Simulation summary

DFT-HSE06 gives Ta on Hf's site near the interface of monoclinic HfO2(001) on amorphous SiO2 (depth 1.0 Å into m-HfO2 measured from interface 2, 7 O neighbours) (remark: one site in one model; this method missed its lab check) an ε_vert(-1→0) − E_VBM(monoclinic HfO2) of 4.79 eV, a relaxation energy after the vertical transition from charge -1 to 0 of 0.89 eV and a ΔQ = (Σ mi ΔR_i²)^½ between charge states 0 and -1 of 2.5 amu^½ Å.